Rb2K3AgBr6 (C2/m); r2SCAN+rVV10; Rb 4p electron count per atom (filled states) 6.0; normalized first moment of the occupied Rb 4p projected density of states about the VBM -9.52 eV; K 3p electron count per atom (filled states) 6.0; normalized first moment of the occupied K 3p projected density of states about the VBM -12.39 eV; Ag 4d electron count per atom (filled states) 10; normalized first moment of the occupied Ag 4d projected density of states about the VBM -1.62 eV